Computed values

1. single Cu adatom on a pseudomorphic Cu overlayer one atomic layer thick on Mo(110): transition-state theory on r2SCAN+rVV10 (remark: not checked against measurements; it's partly embedded in the top layer; the added element's arrangement is assumed; the prefactor is assumed, and may be tenfold off; only a scale, as the barrier is under 3 kT) adatom-surface atom exchange rate per path at 250 °C 3.5e+11 s⁻¹, adatom-surface atom exchange rate per path at 400 °C 6.3e+11 s⁻¹
2. gaseous Ta(SH)3⁺, doublet, cation of: tris(sulfanyl)tantalum: ωB97X-D3(BJ) Ta Hirshfeld charge 0.63 e, net charge on each mercapto group from Hirshfeld population analysis 0.12 e, Hirshfeld spin population ρ_spin(Ta) 1.01, Hirshfeld spin population on each sulfanyl ligand 0.00
3. Gd-doped antipolar orthorhombic Pbca ZrO2 with 6.25% Gd on the cation sites and 1.56% charge-compensating O vacancies on the O sites, epitaxial constraint: polar phase (001), biaxial strain -3%, orientation of lowest energy for this phase, 1 SQS, Zr30Gd2O63: DFT-PBEsol (remark: not checked against measurements) total energy difference with respect to the Pca2_1 ferroelectric film -73.9 meV per formula unit
4. process CHBr3(g) + e⁻ → CHBr2(g) + Br⁺(g) + 2e⁻: r2SCAN-D4//ωB97X-D3(BJ) 0 K thermochemical threshold energy 14.22 eV
5. amorphous Y2O3, reaction Y-O + H2O → Y-OH + H-O of one molecule with one Y-O bond, mean over 3 typical bonds: r2SCAN on r2SCAN+rVV10 geometries (remark: the same calculation in r2SCAN+rVV10 missed its lab check on reaction energies; a learned potential made the glass; the search is unsure in glasses with a metal; many such bonds gave no path; at some sites the attacked bond doesn't fully break) overall reaction energy from the free gas molecule and guest-free glass to the product (negative if downhill) -0.59 eV
6. Sb_Ge substitutional impurity in free-standing monolayer GeS with a puckered honeycomb lattice: rev-vdW-DF2 (remark: such values missed their lab check) (+/0) charge transition level above the VBM 0.97 eV, (+/0) charge transition level below the CBM 0.68 eV, ε(+1/0) − E_vac -4.18 eV, (0/-) charge transition level above the VBM 1.34 eV, (0/-) charge transition level below the CBM 0.31 eV, ε(0/-1) − E_vac -3.81 eV
7. Ti(NH2)Cl2* → TiCl2* + NH2* on N/Ti-terminated TiN(100): harmonic transition-state theory on optB88-vdW//rev-vdW-DF2 (remark: the same calculation in rev-vdW-DF2 missed its lab check on barriers) log10 of the forward rate constant in s⁻¹ at 200 °C -1.3, log10 of the forward rate constant in s⁻¹ at 300 °C 1.2, log10 of the forward rate constant in s⁻¹ at 400 °C 2.9, log10 of the reverse rate constant in s⁻¹ at 300 °C, per site at unit coverages 10.0
8. HfF4(100) slab with one more HfF4 unit, ligand transfer F* + Hhfac → hfac* + HF, which hands hfac to the added Hf atom (originally bonded to 6 F), 1.52 nm² slab cell: r2SCAN+rVV10 (remark: the product has a lower form) d(O–Hf) of the new bond in the product 2.03 Å
9. Br-terminated Ge(100)-(2×1) (one Br per dimer atom), etch step (*Ge)2GeBr2 + HF(g) → (*Ge)GeBr2F + *GeH (HF breaking the Ge-Ge back bond; once the site has reacted with 1 Br2), A_cell = 1.28 nm²: RPBE//r2SCAN+rVV10 (remark: not checked against measurements; a ligand bridges two atoms, which the equation doesn't show; includes the strain of a crowded layer; other bonds change too) reaction energy from separated reactants to product 0.09 eV
10. low-density amorphous InGaZnO4 (5.53 g/cm³), O atom (bonded to 1 Ga and 2 Zn at 1.81 to 1.94 Å), no defects, quench #4: r2SCAN with semicore states (remark: such values missed their lab check; a learned potential made the glass; the sign means little, as η is near 1) NQCC C_Q for ¹⁷O 3.99 MHz
11. O2 adsorbed on the clean β-Ga2O3(010) surface, non-dissociative adsorption, θ = 0.73 nm⁻²: rev-vdW-DF2//r2SCAN+rVV10 (remark: not checked against measurements; its spin isn't that in which it was relaxed; the gap nearly closes, so it's sensitive to the cell and method; the surface is metastable, as it has a lower form) ΔE_ads (negative means binding) -0.45 eV
12. electron-impact cracking of CCl2Br2 gas to CClBr2⁺ + Cl + 2e⁻: ωB97M-V//ωB97X-D3(BJ) 0 K thermochemical threshold energy 10.78 eV
13. monoclinic HfO2 in P21/c, #14, O vacancy adjacent to the O vacancy (V_{O}–V_{O}), lowest-energy configuration for each charge state: DFT (r2SCAN) (remark: its two charges lie on unlike sites or axes; not checked against measurements) (0/-) charge transition level above the VBM 4.07 eV, pressure coefficient of the energy separation from the VBM up to the (0/-1) level 5 meV/GPa, pressure coefficient of E_C − ε(0/-1) 1 meV/GPa
14. reaction 2 Ru(s) + B2H6(g) → 2 RuB(s) + 3 H2(g): r2SCAN+rVV10//rev-vdW-DF2 (remark: not checked against measurements) ZPE-uncorrected reaction energy (electronic energies only) -1.36 eV, reaction free energy ΔG(T = 200 °C, p_i = 1 bar for each gas) -2.68 eV, reaction free energy ΔG(T = 300 °C, p_i = 1 bar for each gas) -2.88 eV, reaction free energy ΔG(T = 400 °C, p_i = 1 bar for each gas) -3.09 eV
15. process O2CH(g) + e⁻ → CO2(g) + H⁺(g) + 2e⁻, parent molecule: the neutral radical of the formato ligand: r2SCAN-D4//ωB97X-D3(BJ) (remark: not checked against measurements) 0 K thermochemical threshold energy 13.29 eV
16. Al2Cu in I4/mcm, #140, P replacing Cu (P_{Cu}): RPBE + defect scattering theory (remark: not checked against measurements) orientationally averaged specific residual resistivity (dilute limit) 5.03 μΩ cm per at.%
17. 4H-CSi, N in an interstitial position adjacent to H in an interstitial position (N_{i}–H_{i}), lowest-energy configuration for each charge state: DFT (r2SCAN) (remark: not checked against measurements) (+/0) charge transition level above the VBM 0.26 eV, pressure coefficient of the energy separation from the VBM up to the (+1/0) level 4 meV/GPa, pressure coefficient of E_C − ε(+1/0) -2 meV/GPa
18. Al2Ca in Fd-3m, #227, interstitial Ca (Ca_{i}), most favourable hollow-site position identified, excluding dumbbell configurations: RPBE + dilute-defect thermodynamics with r2SCAN vibrations (remark: not checked against measurements) log10 c_eq (per lattice site) at 400 °C, stoichiometric composition -31.0, log10 of the equilibrium defect site fraction (per lattice site) at 400 °C, 0.2 at.% Al excess -34.8, log10 of the equilibrium defect site fraction (per lattice site) at 400 °C, 0.2 at.% Ca excess -26.2
19. vacuum-separated ZrO2 (111) slab containing 5 cation planes and constructed from the non-centrosymmetric orthorhombic structure (space group Pca2_1), polar along c, each face carrying 1 H2O per 46 Å² surface cell: LDA on r2SCAN+rVV10 geometries (remark: not checked against measurements) energy of the parent bulk crystal relative to the bulk monoclinic (P21/c) phase 40.1 meV per cation
20. an O vacancy in amorphous Ga-Zn oxide (Ga:Zn = 5:1), mean over 7 sites with 2 Ga + 1 Zn around the O site, Fermi level at the conduction band minimum, against ½O2: hybrid DFT (HSE06) (remark: a learned potential made the glass; not checked against measurements) formation energy of the defect in the 0 charge state 3.61 eV
21. (La, Sc) co-substituted perovskite SrTiO3 (4 La on Sr sites and 4 Sc on Ti sites per 8 formula units), monodomain at 0 K and constant strain, one unstressed quasi-random configuration, SG P1, pseudocubic lattice parameters a ≤ b ≤ c: DFT-PBEsol (remark: the same calculation in r2SCAN+rVV10 missed its lab check; the cell is polar, so this may be a frozen ferroelectric's response; omits the quantum motion that keeps real SrTiO3 non-polar) smallest eigenvalue of the static dielectric tensor 46.6, second-largest eigenvalue of the total (electronic + ionic) dielectric tensor 46.7, largest principal static dielectric constant 56.6
22. As2CaNi2 in I4/mmm, #139, DFT-r2SCAN optimised crystal structure: PBEsol + Boltzmann transport with a constant relaxation time (remark: the same calculation in r2SCAN missed its lab check on Hall coefficients for a constant mean free path) ordinary R_H at 295 K (H ∥ a, low-field limit, negative if electron-like) 1.62 ×10⁻¹⁰ m³/C, 295 K low-field ordinary Hall coefficient (B along c, electrons negative, holes positive) -0.429 ×10⁻¹⁰ m³/C, ordinary ⟨R_H⟩ (295 K, B → 0, orientation average) 0.937 ×10⁻¹⁰ m³/C
23. amorphous indium gallium zinc oxide with an atomic ratio of In:Ga:Zn = 5:1:3, O atom (neighbours Zn at 1.91 Å (which has 4 O), In at 2.07 Å (5 O), In at 2.18 Å (6 O); 2.35 Å from the defect) at an O vacancy holding one H (charge +1; as H on metal; the missing O was bonded to 2 In, 1 Ga and 1 Zn; nearest metals In at 2.0 Å, In at 2.2 Å, Zn at 2.5 Å, Ga at 2.8 Å and Zn at 3.6 Å): LAK ΔSCF on r2SCAN geometries (remark: not checked against measurements; a learned potential made the glass; the structure isn't a minimum in HSE06; without the cell's charged background, about 0.2 eV higher per unit of positive charge) O 1s core-level binding energy shift relative to the O average in the defect-free film -0.43 eV
24. α-cristobalite SiO2(101) with 4.9 Q3 silanols (single Si-OH) per nm², reaction O-Si(nPr)(OMe)2* + H2O + H2O → O-Si(nPr)(OH)(OMe)* + MeOH + H2O (co-reactant's ligand exchange; following O-H* + Si(nPr)(OMe)3 → O-Si(nPr)(OMe)2* + MeOH; the grafted Si is bonded to one O of the surface), in-plane supercell area 1.63 nm²: HSE06-D3(BJ)//r2SCAN+rVV10 (remark: not checked against measurements) co-adsorption energy of both molecules before reaction, negative if bound -1.18 eV, E(separated products) − E(separated reactants) 0.03 eV, energy of reaction from isolated reactants to isolated products, at the best site identified -0.04 eV, reaction energy to the adsorbed product state, referenced to the separated reactants, before desorption -0.93 eV, energy cost of releasing both volatile products from the surface into the gas phase 0.96 eV